1. cubic PbPdTe (P2_13, No. 198): the learned potential PET-MAD (at r²SCAN's structures) MLIP formation energy -0.427 eV per atom, MLIP energy relative to the mixture or to the other trial 17 meV atom⁻¹, pressure predicted by a machine-learning interatomic potential for the DFT-relaxed cell 0.4 GPa